La2GeO4(CO3) [P-1]; DFT-r2SCAN; electron mass (at 12° from c): 5.7 m_e; electron mass (at 18° from the normal to the bc plane): 20 m_e; electron mass (at 15° from the normal to the ac plane): 36 m_e
C10H18N4O6 [P-1]; r²SCAN+rVV10; electron mass (at 2° from the normal to the bc plane): 4.8 m_e; electron mass (at 15° from [01−1]): 16 m_e; electron mass (at 3° from [011]): 24 m_e
Mn4In4Se5S5 [Cm]; r²SCAN+rVV10; electron mass (along c): 0.18 m_e; electron mass (along b): 0.18 m_e; electron mass (normal to the bc plane): 0.24 m_e
C8H12O4 [P-1]; r²SCAN+rVV10; electron mass (at 23° from a): 4.2 m_e; electron mass (at 15° from [10−1]): 8.7 m_e; electron mass (at 16° from the normal to the ac plane): 37 m_e
K2AgPuCl8 [P2/m]; r²SCAN+rVV10; electron mass (along b): 0.56 m_e; electron mass (at 18° from [101]): 13 m_e
C19H13N [P-1]; r²SCAN+rVV10; electron mass (at 25° from [110]): 2.1 m_e; electron mass (at 13° from c): 3.0 m_e; electron mass (at 25° from a): 7.6 m_e
AgPd(BF4)2 [C2/m]; DFT-r2SCAN; electron mass (along b): 24 m_e
KH2SI [Pmma]; r²SCAN+rVV10; electron mass (along c): 0.39 m_e; electron mass (along a): 0.43 m_e; electron mass (along b): 0.52 m_e
C24H30N6O6S4 [P-1]; r²SCAN+rVV10; electron mass (at 2° from a): 2.4 m_e; electron mass (at 7° from b): 25 m_e
K5LiO2S [P4/mmm]; r²SCAN+rVV10; electron mass (in the ab plane): 0.56 m_e; electron mass (along c): 0.49 m_e
C14H18CuIN4S2 [C2/c]; r²SCAN+rVV10; electron mass (along c): 10 m_e; electron mass (along b): 15 m_e
Sr2BiInO6 [P2_1/c]; DFT-r2SCAN; electron mass (along b): 0.45 m_e; electron mass (at 3° from the normal to the ab plane): 0.55 m_e; electron mass (at 3° from a): 0.64 m_e
RbMnRuCl6 [P312]; r²SCAN+U+rVV10; electron mass (in the ab plane): 3.8 m_e; electron mass (along c): 39 m_e
Cs2TlMn2Cl7 [I4/mmm]; r²SCAN+U+rVV10; electron mass (in the ab plane): 3.2 m_e; electron mass (along c): 22 m_e
CsMnF4·2H2O [C2/c]; r²SCAN+U; electron mass (along a): 13 m_e; electron mass (along b): 32 m_e
RbMgInF6 [Imma]; DFT-r2SCAN; electron mass (along b): 0.59 m_e; electron mass (along a): 0.67 m_e; electron mass (along c): 0.70 m_e